Computed values

compound  system  method  Hg–N(ligand amine) distance (mean) [angstrom]  mean length of the Hg–O bonds to the ligand's carboxyl donors [angstrom]  number of H-bonds donated to outer-shell waters  number of hydrogen bonds accepted from outer-sphere water molecules
aqueous [Hg(C2H4NO2)2]  seesaw, singlet, ligand bound by 2 amine N and 2 carboxyl O; ligand, in any protonation state: glycinate  B3LYP-D4/C-PCM with 12 explicit outer waters  2.130  2.578  4  5